Calculated properties

Ir1 Pt5 Sc4 in C2/m by DFT (r2SCAN) => optical absorption per unit volume of a small spherical particle in water between 400 and 700 nm 17 μm²/μm³, optical absorption per unit volume of a small spherical particle in water between 700 and 1350 nm 4.7 μm²/μm³
Hf3Mo3As2P in P-62m by DFT (r2SCAN) => orbital-resolved DOS at EF for Hf 5d (eV⁻¹ per Hf atom) 0.23, orbital-resolved DOS at EF for Mo 4d (eV⁻¹ per Mo atom) 0.67, orbital-resolved DOS at EF for As 4s (eV⁻¹ per As atom) 0.007, orbital-resolved DOS at EF for As 4p (eV⁻¹ per As atom) 0.071, orbital-resolved DOS at EF for P 3p (eV⁻¹ per P atom) 0.047
Ni1 Rh2 Y4 in R-3m by DFT (r2SCAN) => Im ε_inter at ħω = 0.5 eV 47, Im ε_inter at ħω = 0.75 eV 36, Im ε_inter at ħω = 1 eV 29, Im ε_inter at ħω = 1.25 eV 24, Im ε_inter at ħω = 1.5 eV 20, Im ε_inter at ħω = 2 eV 14
Br7 Pu2 Tl2 in Cmmm by r2SCAN+rVV10 => absolute local spin moment on Pu including SOC 5.05 μB, total spin moment (SOC included) 10.72 μB per formula unit